Simulation summary

Calculations on P on Si's site next to interstitial F in zinc-blende SiGe [F-43m] (an ordered alloy, charge 0, Cs symmetry, atom: the defect's F, with 1 Si as neighbours) with DFT-r2SCAN yield a maximum eigenvalue of the atom's 3×3 on-site Hessian block (all other atoms frozen) of 7.09 eV/Å², a second-largest eigenvalue of the single-atom Hessian (all other atoms frozen) of 4.50 eV/Å² and an on-site IFC (softest axis, other atoms fixed) of 4.11 eV/Å².
Calculations on a Zn atom (bonded to 5 O at 2.00 to 2.17 Å) in amorphous indium zinc oxide with an atomic In:Zn ratio of 1:5 (no defects, quench #3) with r2SCAN with semicore states (remark: such values missed their lab check; a learned potential made the glass) yield an electric quadrupole interaction constant C_Q(⁶⁷Zn) of 19.0 MHz.